Sc3VRu4 in R-3m, +1.5% biaxial strain in the (0001) plane | rSCAN | electronic DOS in a window of about ±0.2 eV centered on the Fermi energy 0.537 states/eV per atom
intermetallic Au2CuGa in P4/mmm, lattice parameters set to Pt2CuGa values | DFT (r2SCAN) | mean nearest-neighbor separation 2.661 angstrom | mean Au-site bond distance (CN = 12) 2.709 angstrom
intermetallic Fe3Rh5 in P4/mmm | r2SCAN+rVV10 | theoretical band gap 0.00 eV
strontium manganese antimonide (SrMnSb2) in P4/nmm, biaxially strained by +1.5% in the (001) plane | DFT-PBEsol | cell volume per atom 26.7 Å³/atom
LaNi2O4 in I41/a | DFT (r2SCAN) | cell volume per atom 11.6 Å³/atom
copper gold gallium selenide (Cu2AuGaSe4) in I-42m, biaxially strained by +1% in the (100) plane | PET-OMat-S (machine-learned potential) | cell volume per atom 23.0 Å³/atom
cesium potassium mercury antimonide (Cs2K2HgSb2) in R-3m | DFT-PBEsol | softest optical mode frequency at q = 0 (negative if unstable) 20.94 cm^-1
intermetallic AuCu2Sn3 in P63/mmc | WC (remark: doubtful: it includes the strain energy of another functional's geometry) | E_form -0.14 eV per atom